DFT results

r2SCAN+rVV10 run on HfTiS₆ [P-1] finished: volume = 19.5 Å³ per atom